DFT results

orthorhombic NaCo2F5 (Cmcm, No. 63) / r2SCAN+U / n(Co 3d) per atom summed over filled states: 7.1 / occupied Co 3d band centre relative to the VBM: -2.07 eV / n(F 2p) per atom summed over filled states: 5.8 / occupied F 2p band centre relative to the VBM: -3.82 eV
Pd5AlSb (P4/mmm) / r²SCAN / lightness (L*): 80 / CIELAB red-green coordinate a*: 3 / CIELAB yellow-blue coordinate b*: 3 / CIELAB chroma C*: 4
AgTeSe2 (I4/mmm) / r²SCAN / Ag 4d partial density of states at the Fermi level per eV per Ag atom: 0.24 / Te 5s partial density of states at the Fermi level per eV per Te atom: 0.022 / Te 5p partial density of states at the Fermi level per eV per Te atom: 0.72 / Se 4p partial density of states at the Fermi level per eV per Se atom: 0.57
rhombohedral CaAg4In2Ga (R-3m, No. 166) / r²SCAN / Ca 3d partial density of states at the Fermi level per eV per Ca atom: 0.48 / Ag 4d partial density of states at the Fermi level per eV per Ag atom: 0.053 / In 5s partial density of states at the Fermi level per eV per In atom: 0.062 / In 5p partial density of states at the Fermi level per eV per In atom: 0.60 / Ga 4s partial density of states at the Fermi level per eV per Ga atom: 0.14 / Ga 4p partial density of states at the Fermi level per eV per Ga atom: 0.31
tetragonal BaPt4B4 (I4/m, No. 87) / r²SCAN / first-neighbor distance r(Pt–B): 2.11 angstrom / first-neighbor distance r(Ba–B): 3.29 angstrom
monoclinic MgAg6Al2 (C2/c, No. 15) / r²SCAN / first-neighbor distance r(Ag–Al): 2.69 angstrom / first-neighbor distance r(Mg–Ag): 2.80 angstrom
orthorhombic Ca2Zn5Ge (Cmcm, No. 63) / r²SCAN / mean Bader effective charge Q_B of Ca: 1.38 e / mean Bader effective charge Q_B of Zn: -0.32 e / mean Bader effective charge Q_B of Ge: -1.17 e
monoclinic Mn5O8 (C2/m, No. 12) / r2SCAN+U / incompressibility: 86 GPa
monoclinic KCo5Se8 (C2/m, No. 12) / HSE06 / calculated smallest direct band-gap energy E_g,dir: 0.96 eV / calculated electronic band gap E_g with SOC included: 0.46 eV / calculated direct band gap with SOC: 0.89 eV
tetragonal AgGa2Te4 (P-42m, No. 111) / r2SCAN+rVV10 / lightness (L*): 56 / CIELAB red-green coordinate a*: -1 / CIELAB yellow-blue coordinate b*: -9 / CIELAB chroma C*: 9
triclinic C13H12Cl2N4OPb (P-1, No. 2) / r2SCAN+rVV10 / C45: 2.4 GPa / C46: 2.7 GPa / C56: -3.0 GPa
In2Bi (Cmcm) / r2SCAN+rVV10 / mean atomic volume: 28 Å³/atom